Computed values

At the PET-OMat-S (machine-learned potential) level, Ge3 Te4 (C2/m) shows a volume of 28.9 Å³/atom.
According to r2SCAN+D3(BJ), CdZn4S3Te2 (Imm2) has an electron effective mass of 0.15 m_e.
According to r2SCAN meta-GGA, a (10-10)-oriented surface of Cd1 Pb5 S6 (P-3m1) (7.1 Å thick) has a surface energy of 0.40 J/m2.
According to r2SCAN meta-GGA, a (11-20)-oriented surface of Al1 Nb1 Ti1 (P6_3/mmc) (9.2 Å thick) has a work function of 4.55 eV.
According to DFT (PBEsol), a neutral Hf_Sn center in a sheet of Hf1 Pt1 Se6 Sn1 (36-atom host supercell) has an ionization potential of 5.71 eV.
At the r2SCAN+SOC level, a Pt_Ga center in SC16 gallium arsenide (sublattice concentration 1/32) (remark: doubtful: it includes the strain energy of another functional's geometry) shows a substitution energy of 1.13 eV.
According to HSE06 hybrid DFT, a Se_Cl center (site 1 of 2) in Cl6 K1 Na2 Y1 (R3) (sublattice concentration 1/18) has a lattice constant a of 7.195 Å, a lattice constant c of 19.62 Å, a mean distance from the doped site to its 4 nearest neighbours of 3.068 Å and a change in volume per atom of 1.485 %.
According to DFT (PBEsol), a neutral Vac_Y center (4-fold site) in Ga2 In1 Y5 (I4/mcm) (vs. pure elements, 32 atoms/cell) (remark: doubtful: it relaxed to a cell whose proportions differ from the given one's by over 8%) has a formation energy of 1.83 eV.
At the r2SCAN+rVV10 level, a (1 1 0)-oriented surface of Fe1 Rh2 Ti3 (P4/mmm) (8.2 Å thick) shows a surface energy of 2.52 J/m2.
At the DFT (PBEsol) level, a (1 1 0)-oriented surface of Ba2 La1 O6 Rh1 (Fm-3m) (9.0 Å thick) shows a surface energy of 1.11 J/m2.
At the DFT-LDA level, a (0 1 0)-oriented surface of N3 Sc1 Ti2 (Immm) (8.6 Å thick) shows a density of states within about 0.2 eV of the Fermi level of 0.342 states/eV per atom.
According to r2SCAN+D3(BJ), a neutral Se vacancy (4-fold site) in YSnSe2O (P4/nmm) (30-atom cell) has a density of states within about 0.4 eV of the Fermi level of 0.145 states/eV per atom.
According to DFT (PBEsol), Al2 As3 In2 P1 (Cmm2) has a volume of 24.7 Å³/atom.
According to HSE06 hybrid DFT, a (10-10)-oriented surface of Co1 Sn1 Ti1 (P6_3/mmc) (11.4 Å thick) has a work function of 4.80 eV.
According to HISS, a neutral Ti_Zr center in a sheet of I4 Ti1 Zr1 (36-atom host supercell) (remark: doubtful: the cells may be in different spin or electronic states, so their differences needn't come from the stated change) has a calculated widest gap near the Fermi level of 0.434 eV.
According to r2SCAN meta-GGA, a neutral Sc vacancy (site 2 of 2) in Sc3Te4 (Pbam) (28-atom cell, Sc-rich) has a formation energy of 2.11 eV.
According to HSE06 hybrid DFT, Ag2 Cd1 Ge1 S1 Te3 (P1) has a density of 5.657 g/cm³, a mean distance to the nearest neighbour of 2.512 Å, a lattice constant a of 6.262 Å, a lattice constant b of 6.328 Å, a lattice constant c of 7.413 Å and a mean distance from Te to its 4 nearest neighbours of 2.764 Å.
At the r2SCAN+SOC level, C1 Cs1 (Pnma) (remark: doubtful: it includes the strain energy of another functional's geometry) shows a formation energy of 0.12 eV/atom.
At the DFT (PBEsol) level, a (1 0 0)-oriented surface of In1 Rh2 U2 (P4/mbm) (3.8 Å thick) shows a surface energy of 1.75 J/m2.
According to HSE06 hybrid DFT, a (0 1 0)-oriented surface of Ge1 N2 O1 Ti1 (Cc) (9.0 Å thick) has a calculated smallest direct gap of 3.134 eV.
According to HSE06 hybrid DFT, Co1 O6 Pt1 Sr2 (I4/m) has a largest spin moment on one atom of 2.316 μB.
At the r2SCAN meta-GGA level, Cu1 O3 Y1 (Pbcm) shows a formation energy of -2.31 eV/atom.
At the HSE06 hybrid DFT level, Fe substituting for Al in Nb2AlC MAX phase (P63/mmc) (12.5% Fe) shows a density of states within about 0.4 eV of the Fermi level of 0.308 states/eV per atom, a spin polarisation near the Fermi level of 2.15 % and a largest spin moment on one atom of 3.424 μB.
At the DFT (PBEsol) level, As substituting for Te in Ge3Se2Te (P21/m) (1 in 8) shows a lattice constant a of 6.853 Å, a lattice constant b of 3.941 Å, a lattice constant c of 10.62 Å, a mean distance from the doped site to its 6 nearest neighbours of 2.773 Å and a change in volume per atom of -1.996 %.